Computed values

1. Si: the Si(001) surface with 1 As, 1 Si and 2 H added, structure d46e4f: PBEsol ΔE vs. initial structure -2.76 eV
2. HfO2: the (−111) surface of monoclinic HfO2 with 4 H added and 1 O removed, structure 1cfb4e: PBEsol ΔE vs. initial structure -0.09 eV
3. GaN: GaN with 2 C added and 1 N removed, structure 275893: PBEsol ΔE vs. initial structure -0.49 eV
4. Al2O3: the α-Al2O3(0001) surface with 2 Cl and 2 H added, and 1 O removed, structure c59888: PBEsol ΔE vs. initial structure -0.26 eV
5. MgO: MgO with 2 B, 1 C and 1 O added, and 2 Mg removed, in charge state +1, structure 8bc9db: PBEsol ΔE vs. initial structure -0.89 eV